First-principles data

crystal; space group; method; result
alpha-iodic acid (HIO3); -; HSE06 with spin-orbit coupling; "E_g^dir − E_g (HSE06+SOC) 0.09 eV; ΔE_valley (VBM, HSE06) 31 meV"
LiNH3I; Cmc2_1, no. 36; HSE06 with spin-orbit coupling; "E_g^dir − E_g (HSE06+SOC) 0.00 eV; overall uniaxial spin fraction at the valence band maximum in HSE06 100 %; ΔE_valley (VBM, HSE06) 0.000 meV"
Bi3NaO4I2; Amm2, no. 38; HSE06 with spin-orbit coupling; "E_g^dir − E_g (HSE06+SOC) 0.23 eV; ΔE_valley (VBM, HSE06) 8 meV"